Calculated properties

* α-cristobalite SiO₂(101) in reconstructed form, with surface NH₂, after adsorption of 3.7 HF per nm², removal of one surface atom as SiF4(g), 1.63 nm² surface cell: rev-vdW-DF2//r²SCAN+rVV10 (remark: not checked against measurements; an upper bound; the surface is metastable, as it has a lower form) ΔE_removal at the most favorable site found, with any ligands drawn from the surface 9.11 eV
* In-Ga-Zn oxide (amorphous, 5:1:6 metal atomic ratio), O atom (bonded to 3 In; to 4 In without the defect; 2.38 Å from the defect) at an O vacancy holding one H (charge -1; as H on metal; the missing O was bonded to 4 In; nearest metals In at 1.5 Å, In at 2.1 Å, In at 2.2 Å, In at 2.5 Å and Zn at 3.7 Å): r²SCAN (remark: such values missed their lab check; a learned potential made the glass; it may ionize in a larger cell; metals trap two of the electrons, and in HSE06 such forms are almost never as stable as charge +1) nuclear quadrupole coupling constant C_Q of ¹⁷O 4.86 MHz, ηQ 0.05